| Crystal | Space group | Method | Result |
|---|---|---|---|
| Sb2SiO5 | C2/c, No. 15 | DFT (r2SCAN) | electronic permittivity 3.44; lowest optical vibration at Γ 25 cm⁻¹; highest vibration at Γ, with the longitudinal shift 1100 cm⁻¹; mean frequency of the polar vibrations 65 cm⁻¹ |
| Zn2TeSe | R3m, No. 160 | DFT (r2SCAN) | electronic permittivity 7.22 |